ScCoAlGa (Cmc21) | PBEsol | formation energy: -0.58 eV/atom
Y3ScGeBiSe2 (Pm) | PBEsol | formation energy: -1.36 eV/atom
ScAuAl (#189) | r2SCAN+SOC (remark: doubtful: it includes the strain energy of another functional's geometry) | formation energy: -0.88 eV/atom
NaAlSiTe4 (#82) | PBEsol | formation energy: -0.34 eV/atom